Computed values

Mo(110)/amorphous Al₂O₃/Mo(110) with an excess of 6.2 O atoms nm⁻², O atom (bonded to 1 Al at 1.81 Å and 2 Mo at 1.97 to 2.06 Å; 2.5 Å from the defect's centre; 1.3 Å outside the electrode's outer plane) at a Mo vacancy (0.3 Å outside the electrode's outer plane) in a stack | PBEsol ΔSCF on r²SCAN geometries (remark: atoms' shifts narrowly missed their lab check; one small model of the interface; the stack has a lower, rebuilt form) | ΔEB(O 1s) relative to the same atom in the defect-free system: -0.73 eV | initial-state contribution to the O 1s core-level shift relative to the same atom without the defect: -0.76 eV | ΔEB^final(O 1s), screening term only, vs. the same atom without the defect: 0.03 eV
amorphous InGaZnO4 (cooled at 3 K/ps), O atom (of a hydroxyl; neighbours Zn at 1.96 Å (which has 4 O), In at 2.17 Å (6 O); H at 0.983 Å; 0.98 Å from the defect) at interstitial H (charge +1; as a hydroxyl; nearest metals Zn at 2.3 Å, Ga at 2.4 Å, In at 2.5 Å, In at 2.8 Å and Zn at 3.0 Å) | r²SCAN ΔSCF (remark: a learned potential made the glass; includes a lasting rearrangement of the glass; without the cell's charged background, about 0.2 eV higher per unit of positive charge) | O 1s core-level shift (CLS) from the mean O binding energy in the pristine film: 0.84 eV
amorphous Al2O3 on amorphous In3GaZn2O8, O atom (bonded to 1 Ga at 1.86 Å, 1 Zn at 1.98 Å and 1 In at 2.12 Å; 1.1 Å into the amorphous In3GaZn2O8 from the interface) in a stack | PBEsol ΔSCF on HSE06 geometries (remark: atoms' shifts narrowly missed their lab check; one small model of the interface) | ΔEB(O 1s) referenced to the average line position inside the a-In₃GaZn₂O₈ layer: 0.12 eV | O 1s XPS shift (initial-state part, referenced to the average peak position inside the amorphous In₃GaZn₂O₈ film): -0.08 eV | electronic relaxation contribution to the O 1s BE shift from the average over interior oxygen atoms of the amorphous In₃GaZn₂O₈: 0.20 eV
amorphous In-Ga-Zn oxide (In:Ga:Zn = 2:1:3), O atom (neighbours Ga at 1.90 Å (which has 5 O), Zn at 2.09 Å (5 O), In at 2.10 Å (5 O), Zn at 2.12 Å (4 O); 3.79 Å from the defect) at interstitial H (charge -1; as H on metal; nearest metals Zn at 1.6 Å, Zn at 1.9 Å, Zn at 2.8 Å, Zn at 3.0 Å and In at 3.1 Å) | LAK ΔSCF on r²SCAN geometries (remark: not checked against measurements; a learned potential made the glass; the structure isn't a minimum in HSE06; usually not the lowest form at this charge; without the cell's charged background, about 0.2 eV higher per unit of positive charge) | O 1s core-level shift (CLS) from the mean O binding energy in the pristine film: -0.05 eV
Ga₂O₃ with an amorphous structure, O atom (of a hydroxyl; neighbours Ga at 1.85 Å (which has 4 O), Ga at 2.16 Å (5 O); H at 0.985 Å; 0.99 Å from the defect) at an O vacancy holding two H (charge +2; as one H on metal and a hydroxyl; the missing O was bonded to 3 Ga; nearest metals Ga at 1.8 Å, Ga at 1.8 Å, Ga at 2.6 Å, Ga at 3.1 Å and Ga at 3.5 Å) | HSE06 ΔSCF on r²SCAN geometries (remark: a learned potential made the glass; without the cell's charged background, about 0.2 eV higher per unit of positive charge) | O 1s core-level shift (CLS) from the mean O binding energy in the pristine film: 1.32 eV
CH₃-terminated α-cristobalite SiO₂(101) (4.9 Si-CH₃/nm²), O atom (in O2; bonded to O, and to C of the surface) of reacted O2 (turned into CH3O2 (with CH3 from the slab, on Si)), adsorbed at an areal density of 0.61/nm² | r²SCAN ΔSCF on r²SCAN+rVV10 geometries (remark: not checked against measurements; other products may be lower; less sure, as electrons probably drifted into a level that the hole pulls down) | XPS chemical shift of O 1s vs. O bonded to 2 H in H₂O(g): -1.05 eV | final-state relaxation contribution to the O 1s chemical shift from oxygen bonded to 2 hydrogen atoms in the free H₂O molecule: -2.76 eV
bilayer of a-Al₂O₃ on top of a-InGa₃Zn₂O₈, O atom (bonded to 1 H at 0.99 Å, 1 Ga at 1.96 Å and 1 Zn at 2.21 Å; bonded to the added H; 4.0 Å into the amorphous InGa3Zn2O8 from the interface) at W on Ga's site with added H (charge +3; spin moment 1 μB; 2.7 Å into the amorphous InGa3Zn2O8 from the interface) in a stack | r²SCAN ΔSCF on HSE06 geometries (remark: atoms' shifts narrowly missed their lab check; one small model of the interface; the mean of any spin-split line; includes a wider rearrangement of the stack; a lower structure may be missing) | ΔEB(O 1s) relative to the same atom in the defect-free system: 2.18 eV
amorphous Ga-Zn oxide (Ga:Zn = 1:2), O atom (of those within 4 Å) whose 1s level changes most at an O vacancy (charge +2) | LAK ΔSCF on r²SCAN geometries (remark: not checked against measurements; a learned potential made the glass; without the cell's charged background, about 0.2 eV higher per unit of positive charge; most sites include a lasting rearrangement of the glass) | O 1s BE shift vs. the defect-free film's O mean (average of 7 sites): 0.53 eV | O 1s core-level shift (CLS) from the mean O 1s BE of the defect-free film, minimum across 7 sites: -0.04 eV | highest O 1s core-level shift among 7 sites, relative to the mean O 1s binding energy of the defect-free film: 1.28 eV
HfO₂/SiO₂ bilayer on (001)-oriented Si₀.₇₅Ge₀.₂₅ epitaxially strained to the Si lattice, O atom (bonded to 1 Si at 1.64 Å and 1 Hf at 1.96 Å with an angle of 128°; 2.0 Å into the amorphous SiO2 from the SiO2/HfO2 interface nearest the channel's upper face) in a stack | r²SCAN ΔSCF on HSE06 geometries (remark: atoms' shifts narrowly missed their lab check; one small model of the interface; the alloy is an ordered stand-in; a final state kept from drawing electrons into an empty level) | O 1s XPS chemical shift referenced to the mean line in the interior of the amorphous SiO₂ above the channel: -0.70 eV
amorphous HfO₂/amorphous SiO₂ stack sandwiched between TiN(001) electrodes with 1.7 additional oxygen atoms/nm², O atom (bonded to 1 Al at 1.86 Å and 2 Hf at 2.07 to 2.09 Å; bonded to the added Al; 1.9 Å into the amorphous HfO2 from the electrode's outer plane) at Al on Ti's site (in the electrode's outer plane against the amorphous HfO2) in a stack | r²SCAN ΔSCF (remark: atoms' shifts narrowly missed their lab check; one small model of the interface; the shift's zero is unsure by a few tenths of an eV) | O 1s CLS vs. the mean BE 3–5.5 Å from the metal in defect-free a-HfO₂: -0.60 eV
SiO2 on Si(001) (model 2), O atom (bonded to 2 Si at 1.61 to 1.65 Å with an angle of 137°; 2.3 Å from the defect's centre; 0.3 Å into the amorphous SiO2 from the interface) at an O vacancy with added H (charge -1; 1.1 Å into the Si from the interface) in a stack | r²SCAN ΔSCF on HSE06 geometries (remark: atoms' shifts narrowly missed their lab check; one small model of the interface; the passivant doesn't stay bonded at the defect) | core-level shift (CLS) of O 1s from its mean binding energy inside the pristine (defect-free) amorphous SiO₂: -1.27 eV
amorphous In-Ga-Zn oxide (In:Ga:Zn = 3:1:2), O atom (neighbours In at 2.09 Å (which has 6 O), Zn at 2.15 Å (5 O), In at 2.21 Å (6 O), In at 2.29 Å (6 O)), defect-free, quenched sample 7 | r²SCAN ΔSCF (remark: not checked against measurements; a learned potential made the glass) | O 1s core-level shift (CLS) from the mean O binding energy in the pristine film: -0.48 eV